Calculated properties

Cs2Ga2Bi2O (C2/m) | GGA-PBEsol | Voigt–Reuss–Hill shear modulus 13.76 GPa | E_VRH 34.22 GPa | highest zone-center phonon frequency of the computed cell 588.9 1/cm | Voigt-Reuss-Hill Poisson ratio ν_VRH 0.244 | longitudinal acoustic velocity (polycrystalline average) 2.520 km/s | polycrystalline transverse sound velocity 1.467 km/s
Ti2VB6 (P6/mmm) | MACE-MPA-0 (machine-learned potential) | Voigt–Reuss–Hill shear modulus 264.3 GPa | E_VRH 614.0 GPa | second-order elastic constant C11 707.2 GPa | second-order elastic constant C12 119.6 GPa | second-order elastic constant C13 158.0 GPa | second-order elastic constant C33 469.4 GPa
YBiO2S (P3m1) | PET-OMAD-S (machine-learned potential) | Voigt–Reuss–Hill shear modulus 50.03 GPa | E_VRH 130.5 GPa | second-order elastic constant C11 166.9 GPa | second-order elastic constant C12 86.03 GPa | second-order elastic constant C13 81.55 GPa | second-order elastic constant C33 169.0 GPa
Cs2TeCl4Br2 (I4/mmm) | PET-OMat-S+D3(BJ) (machine-learned potential) | Voigt–Reuss–Hill shear modulus 7.15 GPa | E_VRH 17.92 GPa | second-order elastic constant C11 20.72 GPa | second-order elastic constant C12 6.24 GPa | second-order elastic constant C13 9.17 GPa | second-order elastic constant C33 17.99 GPa
Ta2W (I4/mmm) | PET-OMAD-S (machine-learned potential) | Voigt–Reuss–Hill shear modulus 55.03 GPa | E_VRH 151.4 GPa | second-order elastic constant C11 284.2 GPa | second-order elastic constant C12 171.4 GPa | second-order elastic constant C13 161.3 GPa | second-order elastic constant C33 275.9 GPa
In2Ga4AlP7 (Imm2) | PET-MAD-S 1.6 (machine-learned potential) | Voigt–Reuss–Hill shear modulus 43.25 GPa | E_VRH 108.7 GPa | Voigt-Reuss-Hill Poisson ratio ν_VRH 0.256 | theoretical Vickers hardness (H_v, empirical model) 6.531 GPa | longitudinal acoustic velocity (polycrystalline average) 5.673 km/s | polycrystalline transverse sound velocity 3.247 km/s
W2Rh3Zn (P4/mmm) | PET-OMat-S (machine-learned potential) | Voigt–Reuss–Hill shear modulus 116.2 GPa | E_VRH 298.5 GPa | second-order elastic constant C11 436.7 GPa | second-order elastic constant C12 108.4 GPa | second-order elastic constant C13 171.8 GPa | second-order elastic constant C33 309.0 GPa
La2PdCuGe2 (P-6m2) | SevenNet-0 (machine-learned potential) | Voigt–Reuss–Hill shear modulus 19.21 GPa | E_VRH 53.11 GPa | second-order elastic constant C11 122.7 GPa | second-order elastic constant C12 82.74 GPa | second-order elastic constant C13 58.13 GPa | second-order elastic constant C33 75.29 GPa
Li2Ga2S3Se (C2) | SevenNet-0 (machine-learned potential) | Voigt–Reuss–Hill shear modulus 18.02 GPa | E_VRH 46.38 GPa | Voigt-Reuss-Hill Poisson ratio ν_VRH 0.287 | longitudinal acoustic velocity (polycrystalline average) 4.346 km/s | polycrystalline transverse sound velocity 2.377 km/s | Debye temperature from elastic constants 284.4 K
ZrTi3Fe2Al6 (R3m) | PET-OMat-S (machine-learned potential) | Voigt–Reuss–Hill shear modulus 73.80 GPa | E_VRH 184.1 GPa | highest zone-center phonon frequency of the computed cell 506.3 1/cm | mixing energy relative to Zr2FeAl3 and Ti2FeAl3 in the R-3m structure 4.592 meV/atom | Voigt-Reuss-Hill Poisson ratio ν_VRH 0.247 | longitudinal acoustic velocity (polycrystalline average) 6.966 km/s
Ba3Sr3As2PBr3 (Cm) | PET-MAD-S 1.6 (machine-learned potential) | Voigt–Reuss–Hill shear modulus 17.11 GPa | E_VRH 42.74 GPa | highest zone-center phonon frequency of the computed cell 217.6 1/cm | mixing energy relative to BaSrPBr and BaSrAsBr in the R3m structure 0.772 meV/atom | Voigt-Reuss-Hill Poisson ratio ν_VRH 0.249 | longitudinal acoustic velocity (polycrystalline average) 3.464 km/s
Nb2CoNi5 (C222) | MACE-MPA-0 (machine-learned potential) | Voigt–Reuss–Hill shear modulus 105.3 GPa | E_VRH 273.2 GPa | highest zone-center phonon frequency of the computed cell 244.6 1/cm | mixing energy relative to NbCo3 and NbNi3 in the I4/mmm structure -0.388 meV/atom | Voigt-Reuss-Hill Poisson ratio ν_VRH 0.297 | longitudinal acoustic velocity (polycrystalline average) 6.391 km/s
Sn3Ge3S2Te4 (Cm) | PET-OMat-S (machine-learned potential) | Voigt–Reuss–Hill shear modulus 16.12 GPa | E_VRH 40.68 GPa | Voigt-Reuss-Hill Poisson ratio ν_VRH 0.262 | longitudinal acoustic velocity (polycrystalline average) 2.998 km/s | polycrystalline transverse sound velocity 1.703 km/s | Debye temperature from elastic constants 184.3 K
InAl2SbAs2 (Cm) | PET-OMat-S (machine-learned potential) | Voigt–Reuss–Hill shear modulus 30.19 GPa | E_VRH 76.43 GPa | Voigt-Reuss-Hill Poisson ratio ν_VRH 0.266 | theoretical Vickers hardness (H_v, empirical model) 4.559 GPa | longitudinal acoustic velocity (polycrystalline average) 4.620 km/s | polycrystalline transverse sound velocity 2.609 km/s
Ta3Au (Cmmm) | PET-OMAD-S (machine-learned potential) | Voigt–Reuss–Hill shear modulus 49.46 GPa | E_VRH 136.5 GPa | Voigt-Reuss-Hill Poisson ratio ν_VRH 0.380 | longitudinal acoustic velocity (polycrystalline average) 3.804 km/s | polycrystalline transverse sound velocity 1.672 km/s | Debye temperature from elastic constants 217.1 K
PoSe2 (C2/m) | PET-MAD-S 1.6+D3(BJ) (machine-learned potential) | Voigt–Reuss–Hill shear modulus 10.33 GPa | E_VRH 27.39 GPa | Voigt-Reuss-Hill Poisson ratio ν_VRH 0.325
NaAgPtCl6 (P312) | SevenNet-0 (machine-learned potential) | Voigt–Reuss–Hill shear modulus 6.56 GPa | E_VRH 17.50 GPa | second-order elastic constant C11 31.99 GPa | second-order elastic constant C12 19.63 GPa | second-order elastic constant C13 9.87 GPa | second-order elastic constant C33 21.97 GPa
keutschite (AgCu2AsS4) | GGA-PBEsol | Voigt–Reuss–Hill shear modulus 25.75 GPa | E_VRH 69.70 GPa | second-order elastic constant C11 103.3 GPa | second-order elastic constant C12 72.46 GPa | second-order elastic constant C13 67.41 GPa | second-order elastic constant C33 94.09 GPa
HfMoN2 (Pmma) | PET-OMAD-S (machine-learned potential) | Voigt–Reuss–Hill shear modulus 153.0 GPa | E_VRH 389.5 GPa | Voigt-Reuss-Hill Poisson ratio ν_VRH 0.273 | longitudinal acoustic velocity (polycrystalline average) 6.421 km/s | polycrystalline transverse sound velocity 3.586 km/s | Debye temperature from elastic constants 541.9 K
Pb3HgSe2Te2 (R-3m) | GFN1-xTB (tight binding) | Voigt–Reuss–Hill shear modulus 39.53 GPa | E_VRH 102.9 GPa | second-order elastic constant C11 127.4 GPa | second-order elastic constant C12 47.80 GPa | second-order elastic constant C13 76.97 GPa | second-order elastic constant C33 125.1 GPa
ScZn2In (P4/mmm) | PET-OMat-S (machine-learned potential) | Voigt–Reuss–Hill shear modulus 29.41 GPa | E_VRH 77.28 GPa | second-order elastic constant C11 107.2 GPa | second-order elastic constant C12 33.88 GPa | second-order elastic constant C13 64.70 GPa | second-order elastic constant C33 82.32 GPa
In2GaTe2Se (P-3m1) | SevenNet-0 (machine-learned potential) | Voigt–Reuss–Hill shear modulus 14.38 GPa | E_VRH 38.66 GPa | second-order elastic constant C11 58.61 GPa | second-order elastic constant C12 28.03 GPa | second-order elastic constant C13 36.32 GPa | second-order elastic constant C33 55.09 GPa
Nb4VMo (P-3m1) | MACE-MPA-0 (machine-learned potential) | Voigt–Reuss–Hill shear modulus 33.67 GPa | E_VRH 95.23 GPa | second-order elastic constant C11 227.0 GPa | second-order elastic constant C12 160.0 GPa | second-order elastic constant C13 171.1 GPa | second-order elastic constant C33 206.5 GPa
Cd3HgSe2Te2 (P3m1) | vdW-DF2 | Voigt–Reuss–Hill shear modulus 10.39 GPa | E_VRH 28.10 GPa | second-order elastic constant C11 45.94 GPa | second-order elastic constant C12 26.80 GPa | second-order elastic constant C13 21.22 GPa | second-order elastic constant C33 55.31 GPa